When B$_{Al}$ in aluminium arsenide (AlAs) (with 1 × 10²⁰ cm⁻³ of charge-neutral defects) is calculated with PBEsol (partly with r2SCAN force constants) + T-matrix and Boltzmann transport (remark: the same calculation in r2SCAN missed its lab check), the mean phonon-defect scattering rate from the force-constant change alone (0.5 THz) is 0.010 ns⁻¹, the mean phonon-defect scattering rate from the force-constant change alone (1 THz) is 0.19 ns⁻¹, the mean phonon-defect scattering rate from the force-constant change alone (1.5 THz) is 1.5 ns⁻¹, the mean phonon-defect scattering rate from the force-constant change alone (2 THz) is 9.8 ns⁻¹, the mean phonon-defect scattering rate from the force-constant change alone (3 THz) is 77 ns⁻¹ and the mean phonon-defect scattering rate from the force-constant change alone (4 THz) is 84 ns⁻¹.